DFT results

Formula  Space group  System  Theory  Calculated band gap [eV]
tetragonal Y2CoPtB  P4/mmm  under biaxial strain of +3% in the (110) plane, other dimensions fixed  PBEsol  0.0